Calculated properties

Sr2Rh5B4 in Fmmm | r2SCAN meta-GGA | shear modulus of elasticity: 87 GPa | Young modulus: 221 GPa
zincblende beryllium selenide in F-43m, no. 216 | r2SCAN meta-GGA | shear modulus of elasticity: 56.9 GPa | Young modulus: 138 GPa